Computed values

[r2SCAN+rVV10] amorphous Ga91Mg9 oxide (remark: a learned potential made the glass; this method failed its lab check; its conductivities tend to be low): Allen-Feldman thermal conductivity (100 K) = 0.491 W/(m K), Allen-Feldman thermal conductivity (150 K) = 0.664 W/(m K), Allen-Feldman thermal conductivity (200 K) = 0.778 W/(m K), Allen-Feldman thermal conductivity (250 K) = 0.856 W/(m K), Allen-Feldman thermal conductivity (400 K) = 0.978 W/(m K), Allen-Feldman thermal conductivity (500 K) = 1.02 W/(m K)
[r2SCAN+rVV10] amorphous Si0.7Al0.16Zr0.14ON0.613 (remark: a learned potential made the glass; this method failed its lab check; its conductivities tend to be low): Allen-Feldman thermal conductivity (600 K) = 1.20 W/(m K)
[r2SCAN+rVV10] amorphous Ge44S23Te22Se11 (remark: a learned potential made the glass; this method failed its lab check; its conductivities tend to be low): Allen-Feldman thermal conductivity (600 K) = 0.178 W/(m K)
[r2SCAN+rVV10] amorphous 30.6Al2O3-38.7ZrO2-16.9Ta2O5-13.7Nb2O5 (mol%) (remark: a learned potential made the glass; this method failed its lab check; its conductivities tend to be low): Allen-Feldman thermal conductivity (100 K) = 0.407 W/(m K), Allen-Feldman thermal conductivity (150 K) = 0.591 W/(m K), Allen-Feldman thermal conductivity (200 K) = 0.730 W/(m K), Allen-Feldman thermal conductivity (250 K) = 0.832 W/(m K), Allen-Feldman thermal conductivity (400 K) = 1.00 W/(m K), Allen-Feldman thermal conductivity (500 K) = 1.06 W/(m K)
[r2SCAN+rVV10] amorphous As34S34Se32 (remark: a learned potential made the glass; this method failed its lab check; its conductivities tend to be low): Allen-Feldman thermal conductivity (600 K) = 0.157 W/(m K)
[r2SCAN+rVV10] amorphous Ge40Se52Te8 (remark: a learned potential made the glass; this method failed its lab check; its conductivities tend to be low): Allen-Feldman thermal conductivity (100 K) = 0.146 W/(m K), Allen-Feldman thermal conductivity (150 K) = 0.155 W/(m K), Allen-Feldman thermal conductivity (200 K) = 0.159 W/(m K), Allen-Feldman thermal conductivity (250 K) = 0.162 W/(m K), Allen-Feldman thermal conductivity (400 K) = 0.164 W/(m K), Allen-Feldman thermal conductivity (500 K) = 0.165 W/(m K)
[r2SCAN+rVV10] amorphous 31.2In2O3–31.2Ga2O3–37.5ZnO (mol%) (remark: a learned potential made the glass; this method failed its lab check; its conductivities tend to be low): Allen-Feldman thermal conductivity (600 K) = 0.872 W/(m K)
[r2SCAN+rVV10] amorphous Si0.71Al0.29O0.397N0.972 (remark: a learned potential made the glass; this method failed its lab check; its conductivities tend to be low): Allen-Feldman thermal conductivity (600 K) = 1.69 W/(m K)
[r2SCAN+rVV10] amorphous 22.7In2O3·44.2SnO2·33.1ZnO (remark: a learned potential made the glass; this method failed its lab check; its conductivities tend to be low): Allen-Feldman thermal conductivity (100 K) = 0.454 W/(m K), Allen-Feldman thermal conductivity (150 K) = 0.599 W/(m K), Allen-Feldman thermal conductivity (200 K) = 0.698 W/(m K), Allen-Feldman thermal conductivity (250 K) = 0.767 W/(m K), Allen-Feldman thermal conductivity (400 K) = 0.872 W/(m K), Allen-Feldman thermal conductivity (500 K) = 0.903 W/(m K)
[r2SCAN+rVV10] amorphous 49.6ZnO-22.6Ga2O3-17.3In2O3-10.5Al2O3 (mol%) (remark: a learned potential made the glass; this method failed its lab check; its conductivities tend to be low): Allen-Feldman thermal conductivity (100 K) = 0.432 W/(m K), Allen-Feldman thermal conductivity (150 K) = 0.560 W/(m K), Allen-Feldman thermal conductivity (200 K) = 0.645 W/(m K), Allen-Feldman thermal conductivity (250 K) = 0.704 W/(m K), Allen-Feldman thermal conductivity (400 K) = 0.797 W/(m K), Allen-Feldman thermal conductivity (500 K) = 0.826 W/(m K)
[r2SCAN+rVV10] amorphous Sb13Ge5Te76S6 (remark: a learned potential made the glass; this method failed its lab check; its conductivities tend to be low): Allen-Feldman thermal conductivity (600 K) = 0.146 W/(m K)
[r2SCAN+rVV10] amorphous Ge23Se47Te30 (remark: a learned potential made the glass; this method failed its lab check; its conductivities tend to be low): Allen-Feldman thermal conductivity (100 K) = 0.117 W/(m K), Allen-Feldman thermal conductivity (150 K) = 0.123 W/(m K), Allen-Feldman thermal conductivity (200 K) = 0.125 W/(m K), Allen-Feldman thermal conductivity (250 K) = 0.126 W/(m K), Allen-Feldman thermal conductivity (400 K) = 0.128 W/(m K), Allen-Feldman thermal conductivity (500 K) = 0.128 W/(m K)